## wurtzite GaN (P63mc), B on Ga's site next to a vacancy of Ga, charge -2, C1 symmetry, local vibrational mode: the 2nd highest of 5 found about its light atoms, in a phonon gap
DFT (r2SCAN) results
remark: its lab check passed, but had no case like this; the defect has a further local mode, which wasn't calculated
isotopic shift Δν in the harmonic approximation (¹⁰B relative to ¹¹B at the B atom of the defect): 2.8 cm⁻¹

## GaAs (gallium(III) arsenide), beryllium–lithium defect pair (Be_Ga–Li_i), charge 0, C3v symmetry, local vibrational mode: the 4th highest of 4
DFT (r2SCAN) results
remark: may depend on the cell's size and k-points
harmonic frequency shift on replacing the defect's ⁷Li with ⁶Li: 18.9 cm⁻¹